First-principles data

amorphous indium gallium zinc oxide with an atomic ratio of In:Ga:Zn = 1:3:6, O atom (neighbours Zn at 1.90 Å (which has 4 O), Zn at 2.01 Å (4 O), Zn at 2.06 Å (5 O), In at 2.14 Å (5 O); 5.07 Å from the defect) at interstitial H (charge 0; as H on metal; nearest metals Zn at 1.7 Å, Zn at 1.7 Å, Zn at 2.8 Å, Zn at 3.0 Å and Zn at 3.1 Å) by LAK on r2SCAN geometries (remark: a learned potential made the glass; the structure isn't a minimum in HSE06; this form is never the stable one in HSE06) -> s-orbital spin population in the atom's PAW sphere 0.002 electrons, spin-up minus spin-down p occupancy of the atom's PAW sphere 0.091 electrons